DFT results

Q: What does r²SCAN give for Cs2Ba(O2)2 (Ibam)?
A: The crystal density is 4.99 g/cm3, the E_hull (compound itself excluded from the hull) is 11 meV per atom and the atomization energy per atom is 3.65 eV/atom.

Task: estimate the r2SCAN+U result for Na4Ni3FeO8 (R-3m).
Answer: crystal density 4.65 g/cm3, E_hull (compound itself excluded from the hull) 33 meV per atom and DOS at EF 0.35 per eV per atom

Q: What does r²SCAN give for RbTaB2O6 (Pmn21)?
A: The crystal density is 4.56 g/cm3, the E_hull (compound itself excluded from the hull) is -8 meV per atom and the atomization energy per atom is 6.59 eV/atom.

Q: What does r2SCAN+rVV10 give for Th2Co2I (P63/mmc) (without spin polarization)?
A: The crystal density is 9.68 g/cm3, the atomization energy per atom is 5.30 eV/atom and the DOS at EF is 0.937 per eV per atom.